Simulation summary

an O vacancy with added S near the interface of amorphous Al2O3 on bixbyite In2O3(001), 0.1 Å into the amorphous Al2O3 from interface 1 / DFT (r2SCAN) (remark: one site in one model; a metastable level in HSE06; the same calculation in HSE06 missed its lab check) / charge-transition level (+2/+1) above the valence band edge of bixbyite In₂O₃: 1.37 eV / charge-transition level (+1/0) above the valence band edge of bixbyite In₂O₃: 0.69 eV